Computed values

The (100) face of Rb2NaLaF6 (I4/m) (thickness t = 12.7 Å) was studied in GGA-PBEsol, where its valence band maximum below the vacuum level equals 6.39 eV.